1. vapor-phase elimination of atomic F from CH2FI to give CH2I: CCSD(T)//ωB97X-D3(BJ) (remark: not checked against measurements) 0 K bond dissociation energy 4.56 eV
2. Ge + W system (two neutral atoms in free space), lowest-energy state found, with respect to the isolated atoms: scalar-relativistic CCSD(T) (remark: not checked against measurements; lacks spin-orbit coupling, which matters here) potential energy of interaction with the atoms 1.8 Å apart 2.028 eV, potential energy of interaction with the atoms 2 Å apart -1.429 eV, potential energy of interaction with the atoms 2.2 Å apart -2.604 eV
3. SiGe (F-43m) with Bi replacing 1.56% of the Ge atoms (3.7×10²⁰ cm⁻³), atomically ordered alloy, neutral dopants on a regular lattice, r2SCAN cell of the dopant-free crystal, SOC off: DFT-r2SCAN (remark: not checked against measurements) ratio of doped to pristine band group velocity at the Fermi level, with supercell folding corrected for 1.01, Fermi-surface spectral weight of the unfolded band 80 %, fraction of the band's weight on bismuth at the Fermi surface 6.0 %, percentage contribution of the replaced atom to the undoped band at the Fermi level 0.8 %
4. N_O with added H near the a-Al2O3/a-InGaZnO4 interface, in the amorphous InGaZnO4, 2.7 Å away from interface 2: DFT-HSE06 (remark: one site in one model; includes a wider rearrangement of the stack; not checked against measurements) binding energy Eb referenced to an isolated H atom, positive for a bound state, with the defect charge unchanged at +1 2.86 eV, H binding energy with EF at the conduction band edge of a-InGaZnO4 (free-atom reference, positive = bound) 3.29 eV
5. first transition state in the aqueous cleavage of the Si-Si bond of SiH(OH)-Si on an edge of a ten-atom cage cut from silicon and capped with H, as on a (100) face (a cluster model of silicon) by OH⁻, 3 further explicit waters, etchant at 1 mol/L, associative path; at this point: Si-O forms and H transfer: ωB97M-V/SMD//B3LYP-D4 Wiberg bond order (WBO) of the silicon–silicon bond to the leaving group 0.93, IAO atomic charge at the Si centre 0.76 e, IAO atomic charge on the departing Si atom 0.00 e, Wiberg bond index (WBI) for the incipient Si–O bond 0.12
6. OSiO(ads) → SiO(ads) + O(ads) on Si-terminated IrSi(011) (axes b < a < c): harmonic transition-state theory on RPBE//rev-vdW-DF2 log10 of the forward rate constant in s⁻¹ at 200 °C 0.9, log10 of the forward rate constant in s⁻¹ at 300 °C 3.1, log10 of the forward rate constant in s⁻¹ at 400 °C 4.7, log10 of the reverse rate constant in s⁻¹ at 300 °C, per site at unit coverages 12.9
7. aqueous conversion of [Mg(C2H6O7P2)(H2O)4] (octahedral, singlet, ligand bound by 2 phosphoryl O, protonated at alcohol O and phosphoryl O ×2) to [Mg(C2H6O7P2)(H2O)3] (octahedral, singlet, ligand bound by 1 alcohol OH and 2 phosphoryl O, protonated at coordinated alcohol O and phosphoryl O ×2), balanced by liquid water; ligand, in any protonation state: 1-hydroxyethane-1,1-diphosphonate: LC-ωPBE-D3(BJ)/SMD//B3LYP-D4 with no outer waters (remark: not checked against measurements) ΔG°(25 °C) 2.0 kJ mol⁻¹
8. gas-phase dissociation SiMeI⁻ → SiI⁻ + CH3: ωB97M-V//ωB97X-D3(BJ) (remark: not checked against measurements) D(0 K) 2.79 eV
9. one Ir atom on free-standing monolayer 1H-WS2 with one S vacancy in the upper face, where it lands from above: r2SCAN+rVV10 (remark: this method missed its lab check) z − z_mid, with z_mid the mid-plane of the sheet 1.78 angstrom
10. rock-salt magnesium monoxide, Fe(i) defect: r2SCAN with HSE06 band edges (remark: a lower state may be missing) highest stable defect charge state 3 e, lower end of the stable charge-state range 0.00 e
11. gaseous Bi(NH2)2, name: diamidobismuth: ωB97M-V without VV10//ωB97X-D3(BJ) permanent dipole moment (PDM) 1.49 D
12. CF2 on an otherwise clean Mo(110) surface, molecular adsorption, coverage 0.89 nm⁻²: r2SCAN+rVV10 (remark: at best metastable, as a reacted form is lower in r2SCAN+rVV10) E_def,surf 0.13 eV, deformation energy of the adsorbate 0.38 eV, interaction energy between the deformed adsorbate and the deformed surface -3.21 eV, E_ads,nl (nonlocal dispersion part of the adsorption energy) -0.23 eV, change in zero-point vibrational energy on adsorption 0.03 eV, maximum adsorbate vibrational wavenumber (harmonic approximation) 891 cm-1
13. N on O's site in amorphous In-Zn oxide (In:Zn = 1:1), at an O site originally bonded to Zn at 1.92 Å, Zn at 1.96 Å, Zn at 2.04 Å, In at 2.21 Å, Fermi level at the conduction band minimum, against ½N2 and ½O2: DFT-r2SCAN (remark: a learned potential made the glass; not checked against measurements, and a related check on crystals missed; one site in one model; in a larger cell the conduction band may take its electrons) formation energy in charge state -1 4.46 eV
14. gas-phase dissociative ionization e⁻ + BCl(NMe2) → B(NMe2)⁺ + Cl + 2 e⁻: ωB97M-V//ωB97X-D3(BJ) (remark: not checked against measurements) 0 K thermochemical limit for the reaction 12.07 eV
15. CH3CCH bound to the silicon-terminated (10-11) face of hexagonal-phase MoSi2: detailed balance with unit sticking on optB88-vdW//rev-vdW-DF2 (remark: the same calculation in rev-vdW-DF2 missed its lab check on binding energies) log10(k_des/s⁻¹) at 200 °C -8.4, log10(k_des/s⁻¹) at 300 °C -3.8, log10(k_des/s⁻¹) at 400 °C -0.6
16. H2SO4 → SO2(OH) + OH (gas phase), parent molecule: sulfuric acid: CCSD(T)//ωB97X-D3(BJ) (remark: not checked against measurements) 0 K bond dissociation energy 3.89 eV
17. Si(100)-(2×1), with one H on each dimer atom, recoil ejection of SiH from the surface, kick 25° from the outward normal at a random open azimuth to the group SiH as a whole, which has 3 Si-Si bonds to the surface and whose Si lies 1.39 Å below the highest atom, 1.18 nm² cell at 0 K, one trajectory after a recoil of 9.44 eV: r2SCAN molecular dynamics magnetisation integrated within the SiH group's atomic spheres at t = 8.13 fs 0.00 μ_B, magnetisation integrated within the SiH group's atomic spheres at t = 15.65 fs 0.00 μ_B, magnetisation integrated within the SiH group's atomic spheres at t = 26.82 fs 0.00 μ_B, magnetisation integrated within the SiH group's atomic spheres at t = 39.85 fs 0.00 μ_B, magnetisation integrated within the SiH group's atomic spheres at t = 60.15 fs 0.14 μ_B, magnetisation integrated within the SiH group's atomic spheres at t = 88.4 fs 0.22 μ_B
18. a free-standing (10-11) film of 4 cation layers cut from hexagonal (P-3m1) La2O3, indexed on a 3.9 × 3.9 × 6.1 Å cell, bare: one-shot HSE06 on r2SCAN+rVV10 orbitals and geometries (remark: this method missed its lab check; the k-mesh can miss a band edge) ionization energy from the bulk VBM averaged over both surfaces 2.90 eV
19. vacancy-compensated La-doped Pca2₁ HfO2, La on 18.8% of cation sites and vacancies on 4.69% of O sites, 0 GPa, Hf26La6O61 quasirandom supercell, single configuration: DFT-r2SCAN (remark: not checked against measurements; the polar phase is strongly distorted) mean electronic dielectric constant 4.60
20. amorphous In-Ga-O with In:Ga = 1:2, O atom (bonded to 2 In and 1 Ga; 2.87 Å from the defect) at interstitial H (charge -1; as H on metal; nearest metals In at 1.8 Å, Ga at 1.9 Å, Ga at 3.2 Å, In at 3.3 Å and Ga at 3.7 Å): DFT-r2SCAN (remark: such values missed their lab check; a learned potential made the glass; usually not the lowest form at this charge) C_Q(¹⁷O) 5.18 MHz, asymmetry parameter of the nuclear quadrupole interaction 0.87
21. the reaction Ir(cyclo[CH2CHCHCHCHCH])(EtCp)* → Ir(EtCp)* + cyclo[CH2CHCHCHCHCH]* on Ir(111): RPBE//rev-vdW-DF2 (remark: this method puts whole depositions too far uphill) reaction energy with each species adsorbed separately -1.20 eV
22. lutetium palladium silicide (LuPd2Si) [Pnma], r2SCAN-relaxed structure, c < b < a: DFT-HSE06 Fermi velocity averaged over the Fermi surface 5.02 ×10⁵ m/s
23. C + Pt system (two neutral atoms in free space), lowest-energy state found, with respect to the isolated atoms: scalar-relativistic ωB97M-V (remark: not checked against measurements) potential energy of interaction with the atoms 0.2 Å apart 7374.2 eV, potential energy of interaction with the atoms 0.25 Å apart 4535.6 eV, potential energy of interaction with the atoms 0.3 Å apart 2967.6 eV, potential energy of interaction with the atoms 0.35 Å apart 2000.4 eV, potential energy of interaction with the atoms 0.4 Å apart 1386.5 eV, potential energy of interaction with the atoms 0.45 Å apart 989.4 eV
24. *SiH2Cl2 → *SiH2Cl + *Cl on the Ni/Si-terminated NiSi(111) facet: RPBE//rev-vdW-DF2 (remark: the saddle is mainly another motion than the bond's breaking; further bonds break past the saddle; the reactant is unbound in this method, so this means little) forward barrier Ea,fwd, referenced to the adsorbed reactant 0.51 eV